Simulation summary

formula, system, method, d(H–Sn) at the TS (bond formed) [Å], d(Si–Cl) at the TS (bond formed) [Å], TS bond length of the H–Si bond that is cleaved [Å], TS bond length of the Sn–Cl bond that is cleaved [Å], lower-bound estimate of the transition structure's imaginary frequency [1/cm]
Cl-covered Ge(001)-2×1, "reaction SiH4(g) + Cl* → H* + SiH3Cl(g) (exchange with a surface group; the two bonds swap partners) at a surface Sn atom next to Ge, 2.56 nm² cell", r2SCAN+rVV10, 1.90, 2.39, 1.71, 2.59, 332